Relaxed structures from a DFT study of interstitial Cu at the P core of the Lomer edge dislocation in GaP (F-43m)

They can include metastable forms and reference structures, such as a clean host or a free molecule. Learned potentials proposed many of the starting structures, and made any amorphous part.

The defect in the dipole's cell (CuGa280P280, net moment 1 μB), relaxed in r2SCAN:
561
Lattice="19.1433 -19.3605 -1.9294 19.1434 19.3605 1.9258 0 0 15.4207" pbc="T T T"
Ga 31.322 -6.161 -0.055
Ga 19.18 -17.299 -0.002
P 17.378 -15.862 -0.002
P 21.194 -15.917 -0.002
Ga 19.664 -11.77 -0.001
Ga 23.503 -11.804 -0.003
Ga 15.912 -11.679 0
Ga 12.149 -11.518 0.003
P 25.497 -10.456 -0.004
P 21.6 -10.389 -0.001
P 10.21 -10.263 0.003
P 14.079 -10.268 0.001
P 17.821 -10.34 0
Ga 8.292 -6.427 0.004
Ga 12.125 -6.426 0.001
Ga 15.877 -6.312 -0.002
Ga 19.601 -6.226 0
Ga 23.471 -6.202 0.003
Ga 27.44 -6.114 -0.008
P 10.208 -5.176 0.001
P 6.465 -5.027 0.004
P 13.953 -5.026 -0.001
P 17.659 -4.844 0.001
P 21.47 -4.829 0.005
P 25.371 -4.769 0.015
P 33.367 -4.796 -0.01
P 29.41 -4.718 -0.02
Ga 8.986 -1.204 0.001
Ga 11.421 -1.206 -0.002
Ga 5.326 -0.79 0.001
Ga 15.086 -0.791 -0.001
Ga 1.479 -0.713 -0.001
Ga 18.932 -0.712 0.001
Ga 22.806 -0.665 0.004
Ga 35.888 -0.669 -0.006
Ga 31.964 -0.597 0.004
Ga 26.702 -0.542 0.012
Cu 30.06 -3.667 1.847
P 18.806 -18.643 1.927
Ga 21.405 -14.55 1.926
Ga 17.593 -14.507 1.927
P 23.413 -13.202 1.925
P 19.55 -13.137 1.927
P 15.837 -13.002 1.928
Ga 10.21 -8.975 1.931
Ga 14.074 -8.977 1.928
Ga 17.829 -9 1.927
Ga 21.61 -8.997 1.927
Ga 25.501 -9.017 1.923
P 8.275 -7.715 1.931
P 12.145 -7.713 1.929
P 15.947 -7.628 1.927
P 19.693 -7.595 1.928
P 23.538 -7.612 1.928
P 27.429 -7.564 1.918
Ga 10.201 -3.903 1.929
Ga 6.569 -3.72 1.932
Ga 13.841 -3.718 1.926
Ga 17.453 -3.488 1.928
Ga 21.248 -3.452 1.93
Ga 25.151 -3.358 1.94
Ga 33.571 -3.389 1.915
P 8.458 -2.441 1.928
P 11.95 -2.445 1.927
P 4.925 -2.127 1.929
P 15.488 -2.127 1.928
P 19.255 -2.06 1.93
P 23.079 -2.024 1.935
P 31.676 -1.964 1.904
P 35.617 -2.033 1.924
Ga 7.867 1.832 1.927
Ga 12.539 1.829 1.927
Ga 3.894 2.016 1.927
Ga 16.512 2.016 1.928
Ga 20.366 2.066 1.928
Ga 34.545 2.122 1.923
Ga 24.131 2.153 1.92
Ga 27.696 2.565 1.937
Ga 30.995 2.553 1.935
P 10.205 2.985 1.926
P 5.999 3.329 1.926
P 14.409 3.326 1.928
P 18.356 3.445 1.929
P 22.16 3.514 1.929
P 25.752 3.768 1.932
P 32.94 3.757 1.929
P 29.351 4.11 1.932
Ga 8.274 7.42 1.924
Ga 12.144 7.418 1.923
Ga 16.06 7.549 1.925
Ga 19.895 7.59 1.929
Ga 23.648 7.683 1.93
Ga 27.414 7.842 1.931
P 10.211 8.881 1.922
P 14.07 8.894 1.92
P 17.962 8.967 1.927
P 21.74 9.02 1.93
P 25.483 9.091 1.931
Ga 23.686 13.045 1.931
Ga 16.117 13.14 1.92
Ga 19.969 13.131 1.927
P 18.102 14.526 1.927
P 21.906 14.516 1.928
P 26.915 -1.8 1.971
Ga 29.143 -1.884 3.249
Ga 27.424 -6.107 3.837
P 33.373 -4.783 3.849
P 29.403 -4.688 3.8
Ga 31.972 -0.594 3.835
Ga 10.218 10.333 3.85
Ga 14.074 10.33 3.848
P 12.159 11.785 3.837
Ga 19.179 -17.3 3.855
P 17.378 -15.862 3.856
P 21.193 -15.917 3.854
Ga 19.664 -11.77 3.854
Ga 23.503 -11.803 3.852
Ga 15.912 -11.679 3.856
Ga 12.149 -11.518 3.858
P 25.497 -10.455 3.85
P 21.599 -10.389 3.854
P 10.21 -10.263 3.859
P 14.079 -10.268 3.857
P 17.821 -10.34 3.855
Ga 8.291 -6.427 3.859
Ga 12.124 -6.426 3.856
Ga 15.876 -6.313 3.854
Ga 19.598 -6.227 3.856
Ga 23.464 -6.206 3.856
Ga 31.336 -6.149 3.854
P 10.208 -5.176 3.857
P 6.465 -5.027 3.86
P 13.952 -5.026 3.854
P 17.657 -4.844 3.855
P 21.465 -4.829 3.856
P 25.357 -4.768 3.857
Ga 8.985 -1.205 3.858
Ga 11.419 -1.207 3.855
Ga 5.326 -0.79 3.857
Ga 15.08 -0.791 3.856
Ga 1.481 -0.713 3.857
Ga 18.918 -0.712 3.858
Ga 22.77 -0.665 3.861
Ga 35.893 -0.668 3.852
Ga 26.556 -0.481 3.89
P 7.431 0.51 3.855
P 12.977 0.507 3.856
P 3.529 0.67 3.856
P 16.875 0.671 3.857
P 20.729 0.725 3.86
P 34.079 0.8 3.854
P 24.527 0.866 3.887
P 28.202 1.282 3.864
P 30.464 1.266 3.859
Ga 10.206 4.457 3.854
Ga 6.16 4.716 3.854
Ga 14.251 4.713 3.855
Ga 18.15 4.809 3.857
Ga 21.958 4.865 3.861
Ga 25.655 5.086 3.861
Ga 33.043 5.079 3.855
Ga 29.352 5.354 3.859
P 8.251 5.971 3.853
P 12.163 5.97 3.853
P 16.143 6.153 3.855
P 20.002 6.228 3.859
P 23.719 6.363 3.86
P 27.419 6.563 3.859
P 31.285 6.563 3.857
Ga 17.958 10.357 3.855
Ga 21.735 10.359 3.858
Ga 25.489 10.382 3.859
P 16.035 11.739 3.852
P 23.617 11.731 3.858
P 19.872 11.763 3.856
Ga 18.31 15.901 3.854
Ga 22.104 15.872 3.856
P 20.298 17.297 3.854
Ga 29.383 -3.236 5.731
P 18.795 -18.646 5.782
Ga 21.404 -14.551 5.781
Ga 17.592 -14.507 5.784
P 23.413 -13.203 5.779
P 19.549 -13.137 5.782
P 15.837 -13.002 5.784
Ga 10.21 -8.974 5.786
Ga 14.073 -8.977 5.784
Ga 17.827 -9.001 5.783
Ga 21.607 -8.999 5.782
Ga 25.495 -9.02 5.778
Ga 29.352 -9.03 5.776
P 8.275 -7.714 5.787
P 12.145 -7.713 5.784
P 15.946 -7.628 5.783
P 19.691 -7.596 5.784
P 23.533 -7.614 5.783
P 27.421 -7.559 5.769
Ga 10.201 -3.902 5.785
Ga 6.566 -3.719 5.788
Ga 13.844 -3.717 5.781
Ga 17.463 -3.488 5.783
Ga 21.272 -3.455 5.783
Ga 25.197 -3.368 5.784
Ga 33.506 -3.382 5.777
P 8.456 -2.442 5.785
P 11.951 -2.445 5.783
P 4.918 -2.128 5.784
P 15.494 -2.128 5.783
P 19.271 -2.062 5.784
P 23.115 -2.027 5.784
P 35.578 -2.033 5.777
P 27.079 -1.9 5.781
P 31.598 -1.934 5.783
Ga 7.867 1.832 5.783
Ga 12.54 1.829 5.783
Ga 3.893 2.016 5.784
Ga 16.513 2.015 5.786
Ga 20.367 2.065 5.791
Ga 34.544 2.122 5.781
Ga 24.122 2.163 5.823
Ga 27.696 2.57 5.785
Ga 30.998 2.556 5.779
P 10.205 2.984 5.782
P 5.999 3.328 5.782
P 14.409 3.325 5.784
P 18.356 3.444 5.786
P 22.154 3.521 5.799
P 25.751 3.771 5.793
P 32.943 3.759 5.783
P 29.352 4.112 5.788
Ga 8.274 7.421 5.78
Ga 12.144 7.419 5.781
Ga 16.059 7.551 5.783
Ga 19.895 7.591 5.787
Ga 23.648 7.684 5.788
Ga 27.414 7.843 5.787
P 10.21 8.882 5.778
P 14.069 8.897 5.779
P 17.962 8.968 5.784
P 21.739 9.021 5.787
P 25.483 9.092 5.787
Ga 23.686 13.045 5.787
Ga 16.117 13.143 5.782
Ga 19.97 13.131 5.784
P 18.103 14.527 5.781
P 21.906 14.516 5.783
Ga 19.174 -17.302 7.709
P 17.372 -15.867 7.711
P 21.189 -15.919 7.708
Ga 19.663 -11.77 7.71
Ga 23.501 -11.805 7.707
Ga 15.911 -11.679 7.712
Ga 12.149 -11.517 7.714
P 25.495 -10.457 7.705
P 21.598 -10.389 7.71
P 10.211 -10.261 7.715
P 14.079 -10.268 7.712
P 17.82 -10.34 7.711
Ga 8.29 -6.426 7.715
Ga 12.124 -6.425 7.712
Ga 15.876 -6.312 7.71
Ga 19.598 -6.226 7.711
Ga 23.455 -6.21 7.711
Ga 27.383 -6.125 7.698
Ga 31.319 -6.127 7.696
P 10.207 -5.176 7.712
P 6.463 -5.027 7.715
P 13.952 -5.026 7.71
P 17.659 -4.843 7.711
P 21.467 -4.829 7.711
P 25.351 -4.771 7.71
P 33.352 -4.779 7.705
P 29.348 -4.651 7.692
Ga 8.986 -1.203 7.713
Ga 11.421 -1.205 7.71
Ga 5.322 -0.791 7.712
Ga 15.09 -0.792 7.711
Ga 1.472 -0.715 7.712
Ga 18.94 -0.715 7.713
Ga 22.821 -0.669 7.715
Ga 35.877 -0.673 7.707
Ga 26.751 -0.578 7.719
Ga 31.939 -0.585 7.707
P 7.429 0.509 7.71
P 12.983 0.505 7.71
P 3.523 0.668 7.71
P 16.889 0.668 7.712
P 20.759 0.717 7.714
P 24.63 0.803 7.723
P 34.059 0.79 7.709
P 28.224 1.283 7.712
P 30.469 1.278 7.71
Ga 10.206 4.455 7.709
Ga 6.159 4.715 7.709
Ga 14.253 4.712 7.711
Ga 18.152 4.809 7.715
Ga 21.958 4.866 7.727
Ga 25.66 5.089 7.72
Ga 33.043 5.08 7.71
Ga 29.354 5.355 7.716
P 8.25 5.97 7.708
P 12.163 5.968 7.708
P 16.144 6.153 7.711
P 20.003 6.229 7.718
P 23.721 6.363 7.717
P 27.422 6.566 7.716
P 31.286 6.564 7.713
Ga 14.078 10.324 7.712
Ga 17.958 10.357 7.712
Ga 21.734 10.359 7.715
Ga 25.489 10.382 7.715
P 16.033 11.739 7.71
P 23.616 11.732 7.714
P 12.157 11.777 7.711
P 19.871 11.763 7.712
Ga 18.283 15.904 7.707
Ga 22.093 15.873 7.711
P 20.282 17.296 7.709
P 18.792 -18.647 9.637
Ga 21.403 -14.552 9.635
Ga 17.592 -14.507 9.636
P 23.411 -13.204 9.634
P 19.549 -13.137 9.636
P 15.836 -13.003 9.639
Ga 10.21 -8.973 9.642
Ga 14.073 -8.977 9.639
Ga 17.828 -9 9.638
Ga 21.606 -8.999 9.638
Ga 25.49 -9.025 9.633
Ga 29.35 -9.033 9.629
P 8.274 -7.713 9.642
P 12.145 -7.712 9.64
P 15.946 -7.627 9.638
P 19.692 -7.594 9.639
P 23.533 -7.613 9.64
P 27.417 -7.563 9.629
Ga 10.202 -3.901 9.64
Ga 6.565 -3.718 9.643
Ga 13.847 -3.716 9.636
Ga 17.471 -3.487 9.638
Ga 21.29 -3.454 9.64
Ga 25.228 -3.378 9.643
Ga 33.477 -3.382 9.634
Ga 29.35 -3.238 9.626
P 8.455 -2.442 9.639
P 11.954 -2.445 9.638
P 4.915 -2.129 9.639
P 15.5 -2.129 9.638
P 19.284 -2.065 9.64
P 23.143 -2.032 9.642
P 35.559 -2.036 9.634
P 27.148 -1.927 9.646
P 31.554 -1.934 9.634
Ga 7.865 1.831 9.637
Ga 12.545 1.827 9.637
Ga 3.89 2.014 9.638
Ga 16.522 2.012 9.639
Ga 20.383 2.059 9.643
Ga 34.535 2.115 9.638
Ga 27.701 2.56 9.642
Ga 31 2.557 9.64
P 10.206 2.982 9.636
P 5.996 3.327 9.636
P 14.415 3.322 9.638
P 18.368 3.439 9.639
P 22.183 3.498 9.646
P 25.759 3.765 9.644
P 32.943 3.761 9.639
P 29.352 4.108 9.642
Ga 8.271 7.418 9.635
Ga 12.143 7.416 9.635
Ga 16.061 7.548 9.639
Ga 19.894 7.593 9.643
Ga 23.65 7.685 9.644
Ga 27.416 7.845 9.643
P 10.208 8.88 9.632
P 14.069 8.893 9.637
P 17.96 8.969 9.64
P 21.74 9.021 9.642
P 25.484 9.093 9.643
Ga 23.682 13.047 9.642
Ga 16.107 13.145 9.636
Ga 19.962 13.133 9.639
P 18.091 14.529 9.636
P 21.9 14.516 9.639
Ga 24.164 2.121 9.653
P 29.351 -4.661 11.55
Ga 19.178 -17.3 11.563
P 17.376 -15.864 11.562
P 21.192 -15.918 11.563
Ga 19.663 -11.771 11.564
Ga 23.5 -11.807 11.561
Ga 15.911 -11.68 11.567
Ga 12.149 -11.518 11.569
P 25.494 -10.46 11.56
P 21.598 -10.389 11.565
P 10.21 -10.262 11.569
P 14.079 -10.268 11.567
P 17.82 -10.34 11.565
Ga 8.29 -6.426 11.57
Ga 12.125 -6.425 11.567
Ga 15.878 -6.311 11.565
Ga 19.601 -6.225 11.566
Ga 23.46 -6.208 11.569
Ga 27.386 -6.131 11.562
Ga 31.319 -6.135 11.554
P 10.208 -5.176 11.567
P 6.463 -5.027 11.57
P 13.953 -5.026 11.565
P 17.661 -4.843 11.566
P 21.471 -4.828 11.569
P 25.359 -4.77 11.574
P 33.349 -4.779 11.562
Ga 8.987 -1.203 11.567
Ga 11.422 -1.205 11.564
Ga 5.321 -0.791 11.567
Ga 15.093 -0.792 11.565
Ga 1.47 -0.715 11.566
Ga 18.947 -0.715 11.568
Ga 22.833 -0.672 11.573
Ga 35.872 -0.674 11.564
Ga 26.785 -0.594 11.592
Ga 31.922 -0.594 11.571
P 7.428 0.509 11.565
P 12.985 0.504 11.566
P 3.522 0.668 11.566
P 16.893 0.667 11.567
P 20.767 0.714 11.569
P 24.651 0.789 11.576
P 34.051 0.784 11.565
P 28.229 1.284 11.573
P 30.472 1.281 11.572
Ga 10.206 4.453 11.562
Ga 6.157 4.713 11.563
Ga 14.254 4.709 11.564
Ga 18.157 4.804 11.565
Ga 21.964 4.86 11.567
Ga 25.662 5.085 11.571
Ga 33.042 5.079 11.568
Ga 29.355 5.351 11.571
P 8.249 5.967 11.561
P 12.164 5.964 11.561
P 16.149 6.146 11.563
P 20.008 6.224 11.566
P 23.723 6.361 11.569
P 27.423 6.563 11.57
P 31.285 6.563 11.567
Ga 14.071 10.331 11.559
Ga 17.955 10.358 11.567
Ga 21.732 10.361 11.569
Ga 25.488 10.384 11.57
P 16.028 11.742 11.564
P 23.614 11.733 11.569
P 12.142 11.793 11.553
P 19.867 11.765 11.567
Ga 18.271 15.904 11.565
Ga 22.088 15.874 11.566
P 20.274 17.295 11.565
P 18.803 -18.644 13.491
Ga 21.404 -14.551 13.491
Ga 17.592 -14.507 13.491
P 23.413 -13.203 13.49
P 19.549 -13.137 13.491
P 15.836 -13.003 13.494
Ga 10.21 -8.974 13.497
Ga 14.073 -8.977 13.494
Ga 17.828 -9 13.492
Ga 21.609 -8.998 13.493
Ga 25.495 -9.024 13.486
P 8.275 -7.714 13.497
P 12.145 -7.713 13.494
P 15.946 -7.628 13.492
P 19.693 -7.595 13.493
P 23.536 -7.613 13.495
P 27.418 -7.57 13.487
Ga 10.203 -3.901 13.495
Ga 6.566 -3.719 13.498
Ga 13.847 -3.716 13.491
Ga 17.471 -3.487 13.494
Ga 21.289 -3.454 13.499
Ga 25.233 -3.373 13.512
Ga 33.487 -3.386 13.496
Ga 29.378 -3.283 13.523
P 8.456 -2.442 13.493
P 11.954 -2.445 13.492
P 4.917 -2.128 13.495
P 15.499 -2.129 13.494
P 19.282 -2.064 13.496
P 23.141 -2.032 13.502
P 35.567 -2.036 13.491
P 27.151 -1.928 13.528
P 31.565 -1.942 13.496
Ga 7.866 1.831 13.492
Ga 12.543 1.827 13.492
Ga 3.893 2.015 13.492
Ga 16.519 2.014 13.492
Ga 20.378 2.061 13.494
Ga 24.147 2.135 13.489
Ga 34.542 2.119 13.49
Ga 27.701 2.562 13.504
Ga 31.001 2.551 13.508
P 10.206 2.983 13.491
P 5.998 3.327 13.491
P 14.413 3.323 13.493
P 18.364 3.44 13.494
P 22.173 3.507 13.492
P 25.757 3.765 13.497
P 32.943 3.758 13.495
P 29.355 4.107 13.499
Ga 8.271 7.416 13.488
Ga 12.143 7.413 13.486
Ga 16.063 7.544 13.486
Ga 19.897 7.589 13.493
Ga 23.649 7.683 13.496
Ga 27.415 7.844 13.496
P 10.207 8.876 13.484
P 14.072 8.886 13.479
P 17.963 8.965 13.491
P 21.74 9.02 13.495
P 25.484 9.092 13.496
Ga 23.682 13.047 13.497
Ga 16.105 13.146 13.492
Ga 19.962 13.134 13.494
P 18.09 14.529 13.493
P 21.9 14.516 13.494
P 7.431 0.51 15.42
P 12.98 0.506 15.421
P 3.528 0.669 15.42
P 16.883 0.67 15.421
P 20.748 0.72 15.423
P 24.601 0.824 15.414
P 34.072 0.795 15.414
P 28.222 1.282 15.431
P 30.471 1.262 15.432
Ga 10.206 4.455 15.418
Ga 6.159 4.715 15.419
Ga 14.252 4.712 15.419
Ga 18.152 4.808 15.42
Ga 21.959 4.863 15.419
Ga 25.658 5.085 15.423
Ga 33.043 5.079 15.423
Ga 29.353 5.354 15.425
P 8.25 5.97 15.418
P 12.163 5.968 15.417
P 16.145 6.152 15.418
P 20.004 6.226 15.421
P 23.72 6.362 15.423
P 27.42 6.563 15.424
P 31.285 6.563 15.422
Ga 10.21 10.325 15.41
Ga 14.083 10.313 15.402
Ga 17.96 10.354 15.418
Ga 21.735 10.359 15.422
Ga 25.489 10.382 15.424
P 16.035 11.734 15.414
P 23.616 11.731 15.423
P 12.166 11.756 15.387
P 19.871 11.763 15.42
Ga 18.276 15.904 15.422
Ga 22.091 15.873 15.422
P 20.278 17.295 15.42
